SrLaAg2Si2 (space group P-3m1) | HSE06 | formation enthalpy -0.47 eV per atom
RhSn2 (space group I4/mcm, tetragonal), under biaxial strain of -1% in the (001) plane | r2SCAN | strain component in the direction normal to (001) 0.866 %